{"compound": "rocksalt zirconium mononitride", "space_group": "Fm-3m", "system": "C replacing N (C_N), dopant: C, 25%", "method": "r²SCAN", "DOS within ~0.4 eV of EF [states/eV per atom]": 0.282}
{"compound": "lead aluminum gallium oxide PbAlGaO4", "space_group": "Cc", "method": "PBEsol", "remark": "doubtful", "harmonic average of the effective mass of holes over crystal directions [m_0]": 1.486}
{"compound": "YAlGe", "space_group": "Cmcm", "system": "(010) surface, 10.3 Å film", "method": "PBE", "work function φ [eV]": 2.45}
{"compound": "Ag5Cl3I2", "space_group": "Immm", "method": "PBEsol", "formation energy [eV per atom]": -0.36}